DFT results

trigonal Zr4As3Te2 (space group #164) | GGA-PBEsol | calculated density: 6.89 g/cm^3 | electronic DOS g(E_F): 0.45 per eV per atom
Th2Pt4B4C2H (space group Cm), no spin | r²SCAN | calculated density: 13.39 g/cm^3 | cohesive energy of the solid: 6.47 eV atom⁻¹ | electronic DOS g(E_F): 0.39 per eV per atom
triclinic NbMoO4Cl3 (space group #1) | r2SCAN+D4 | calculated density: 3.27 g/cm^3 | signed distance to the hull of all other phases (positive above): 46 meV per atom
cubic phosphorus trioxide (space group #217) | r²SCAN | calculated density: 1.74 g/cm^3 | signed distance to the hull of all other phases (positive above): 198 meV per atom | cohesive energy of the solid: 4.64 eV atom⁻¹; vs experiment: P4O6 (P21/m): density 2130 kg/m³, or 2.13 g/cm³ (298 K), cohesive energy 4393.7 kJ/mol (298 K)